Calculated properties

* zinc-blende GeSi: r²SCAN CB to CB+1 separation ΔE at the CBM k-point 0.74 eV, smallest separation ΔE_min to the next band for near-edge hole states 0.00 eV, mh* along the lightest direction 0.26 m0, highest hole effective mass in any crystal direction 0.26 m0, abs(Ev↑ − Ev↓) 0.00 eV, energy separation between the highest and second-highest valence bands at the VBM k-point 0.00 eV
* tetragonal BaBi₂Nb₂O₉ (I4/mmm): a calculation of effective masses (r²SCAN on HSE06's structure, without spin-orbit coupling) CB to CB+1 separation ΔE at the CBM k-point 0.05 eV, smallest separation ΔE_min to the next band for near-edge hole states 0.00 eV, mh* along the lightest direction 1.75 m0, abs(Ev↑ − Ev↓) 0.00 eV, energy separation between the highest and second-highest valence bands at the VBM k-point 0.01 eV
* Cs2AgSbCl6 double perovskite (Fm-3m): r²SCAN+rVV10 CB to CB+1 separation ΔE at the CBM k-point 2.10 eV, smallest separation ΔE_min to the next band for near-edge hole states 1.18 eV, mh* along the lightest direction 0.42 m0, highest hole effective mass in any crystal direction 0.42 m0, abs(Ev↑ − Ev↓) 0.00 eV, energy separation between the highest and second-highest valence bands at the VBM k-point 1.28 eV
* cubic SrSnO₃: r²SCAN CB to CB+1 separation ΔE at the CBM k-point 3.65 eV, smallest separation ΔE_min to the next band for near-edge hole states 0.00 eV, mh* along the lightest direction 1.87 m0, highest hole effective mass in any crystal direction 1.87 m0, abs(Ev↑ − Ev↓) 0.00 eV, energy separation between the highest and second-highest valence bands at the VBM k-point 0.00 eV
* hexagonal InGaSe₃ (P6₁): r²SCAN+rVV10 CB to CB+1 separation ΔE at the CBM k-point 0.41 eV, smallest separation ΔE_min to the next band for near-edge hole states 0.00 eV, mh* along the lightest direction 1.32 m0, highest hole effective mass in any crystal direction 3.16 m0, abs(Ev↑ − Ev↓) 0.00 eV, energy separation between the highest and second-highest valence bands at the VBM k-point 0.11 eV
* orthorhombic MgSn₂O₅ (Cmcm): r²SCAN CB to CB+1 separation ΔE at the CBM k-point 2.27 eV, smallest separation ΔE_min to the next band for near-edge hole states 0.14 eV, mh* along the lightest direction 0.72 m0, highest hole effective mass in any crystal direction 16.27 m0, abs(Ev↑ − Ev↓) 0.00 eV, energy separation between the highest and second-highest valence bands at the VBM k-point 0.35 eV
* orthorhombic Lu₃B₅O₁₂ (Pmna): r²SCAN CB to CB+1 separation ΔE at the CBM k-point 0.31 eV, smallest separation ΔE_min to the next band for near-edge hole states 0.00 eV, mh* along the lightest direction 3.41 m0, highest hole effective mass in any crystal direction 19.41 m0, abs(Ev↑ − Ev↓) 0.00 eV, energy separation between the highest and second-highest valence bands at the VBM k-point 0.08 eV
* orthorhombic SrAu₂GeSe₄ (I222): r²SCAN CB to CB+1 separation ΔE at the CBM k-point 1.61 eV, smallest separation ΔE_min to the next band for near-edge hole states 0.77 eV, mh* along the lightest direction 0.37 m0, highest hole effective mass in any crystal direction 2.17 m0, abs(Ev↑ − Ev↓) 0.00 eV, energy separation between the highest and second-highest valence bands at the VBM k-point 0.86 eV
* monoclinic Mg(ClO₄)₂ (P2₁/c): r²SCAN+rVV10 CB to CB+1 separation ΔE at the CBM k-point 1.30 eV, smallest separation ΔE_min to the next band for near-edge hole states 0.00 eV, mh* along the lightest direction 3.77 m0, highest hole effective mass in any crystal direction 26.74 m0, abs(Ev↑ − Ev↓) 0.00 eV, energy separation between the highest and second-highest valence bands at the VBM k-point 0.15 eV
* orthorhombic CaRh₂O₄ (Pnma): r²SCAN+rVV10 CB to CB+1 separation ΔE at the CBM k-point 0.66 eV, smallest separation ΔE_min to the next band for near-edge hole states 0.00 eV, mh* along the lightest direction 4.07 m0, highest hole effective mass in any crystal direction 18.67 m0, abs(Ev↑ − Ev↓) 0.00 eV, energy separation between the highest and second-highest valence bands at the VBM k-point 0.04 eV
* monoclinic AgMg₂InS₄ (Cm): r²SCAN+rVV10 CB to CB+1 separation ΔE at the CBM k-point 1.84 eV, smallest separation ΔE_min to the next band for near-edge hole states 0.33 eV, mh* along the lightest direction 0.41 m0, highest hole effective mass in any crystal direction 48.04 m0, abs(Ev↑ − Ev↓) 0.00 eV, energy separation between the highest and second-highest valence bands at the VBM k-point 0.67 eV
* tetragonal Li₂SnGeS₄ (I4̄2m): r²SCAN CB to CB+1 separation ΔE at the CBM k-point 0.68 eV, smallest separation ΔE_min to the next band for near-edge hole states 0.29 eV, mh* along the lightest direction 0.66 m0, highest hole effective mass in any crystal direction 0.73 m0, abs(Ev↑ − Ev↓) 0.00 eV, energy separation between the highest and second-highest valence bands at the VBM k-point 0.50 eV